Within r2SCAN+rVV10, Sr2CoO2Br2 [I4/mmm] is found to have a net magnetic moment μ of 0.00 Bohr magnetons per atom.
Within r2SCAN, Rh2IrO6 [P42/mnm] (remark: the magnetic order is undecided) is found to have a net magnetic moment μ of 0.05 Bohr magnetons per atom.
Within PBE, Cr2SiO6 [P42/mnm] is found to have a net magnetic moment μ of 0.00 Bohr magnetons per atom.
Within r2SCAN, LiMgAlAs2 [P-4m2] is found to have a net magnetic moment μ of 0.00 Bohr magnetons per atom.